First-principles data

Task: estimate the DFT-LDA result for Ca2Si2P3Br3 [Cm] (remark: doubtful: it includes the strain energy of another functional's geometry).
Answer: formation energy per atom -0.82 eV per atom

Q: What does DFT (PBE) give for GeSi2N4 [Pm] (remark: doubtful: it includes the strain energy of another functional's geometry)?
A: The formation energy per atom is -0.75 eV per atom.

Task: estimate the PBE+D3 result for GaAl2AsSb2 [P3m1] (remark: doubtful: it includes the strain energy of another functional's geometry).
Answer: formation energy per atom -0.22 eV per atom

Q: What does MACE-MPA-0 (machine-learned potential) give for HgIrO3 [Cmcm]?
A: The formation energy per atom is -0.64 eV per atom.

Q: What does PBE+D3(BJ) give for Mo2WSe3Te3 [Cm]?
A: The formation energy per atom is -0.40 eV per atom.

Task: estimate the SevenNet-l3i5 (machine-learned potential) result for SnGeSi2O8 [Imm2].
Answer: formation energy per atom -2.01 eV per atom

Task: estimate the DFT (PBEsol) result for Ni3PdSi4 [Pm].
Answer: formation energy per atom -0.58 eV per atom

Q: What does r2SCAN meta-GGA give for Fe2Co3Ni3 [Pmmm] (remark: doubtful: it includes the strain energy of another functional's geometry)?
A: The formation energy per atom is -0.08 eV per atom.

Q: What does DFT-LDA give for ScInAlN3 [P3m1] (remark: doubtful: it includes the strain energy of another functional's geometry)?
A: The formation energy per atom is -1.20 eV per atom.

Task: estimate the r2SCAN meta-GGA result for Hf2Zr2NbC3N2 [Imm2].
Answer: formation energy per atom -1.42 eV per atom

Q: What does rSCAN give for Mg2Sc2InGaC4 [I-42m]?
A: The formation energy per atom is 0.37 eV per atom.

Task: estimate the MACE-MPA-0 (machine-learned potential) result for KSn4P3O12 [R3c].
Answer: formation energy per atom -2.11 eV per atom

Task: estimate the LAK result for Bi4S4BrCl3 [Pm] (remark: doubtful: it includes the strain energy of another functional's geometry).
Answer: formation energy per atom -0.79 eV per atom

Task: estimate the DFT-LDA result for 6R-lead iodide [R-3m].
Answer: formation energy per atom -0.97 eV per atom
Measurements on PbI2 (CdI2 type, P-3m1) find a formation enthalpy of -175 kJ/mol.

Q: What does WC give for PtNiGeSi [Pmn21] (remark: doubtful: it includes the strain energy of another functional's geometry)?
A: The formation energy per atom is -0.48 eV per atom.

Q: What does r2SCAN+D3(BJ) give for TiMoTe4 [Pmn21]?
A: The formation energy per atom is -0.45 eV per atom.